Simulation summary

Crystal, Space group, Theory, net magnetization [μ_B/atom]
orthorhombic TlBiO8N2, Pba2, r2SCAN+rVV10, 0.0
orthorhombic NiMgSi, Pnma, LDA, 0.0
RaPd2, Fd-3m, PBE, 0.0
sulvanite-type copper tantalum sulfide, -, r2SCAN+rVV10, 0.0
Ca3CdS4, C2/m, r2SCAN+rVV10, 0.0
trigonal AlB, P-3m1, r²SCAN, 0.0
orthorhombic WV, Cmmm, r2SCAN+rVV10, 0.0
BaPdAg, P63/mmc, PBEsol, 0.0